First-principles data

Formula, Symmetry, Case, Method, Remark, Cl 2p XPS chemical shift vs. Cl on the O site (q = +1) [eV]
monoclinic ZrO2, P21/c, "Cl on O's site next to Ge on Zr's site, charge -1, on the O site with 3 Zr at 2.05 to 2.16 Å, atom: Cl with 4 Zr at 2.40 to 3.24 Å, 1 Ge at 2.49 Å and 6 O at 2.74 to 2.97 Å, part of the defect", HSE06 ΔSCF on r²SCAN geometries, "such values missed their lab check, which had only other elements", -1.07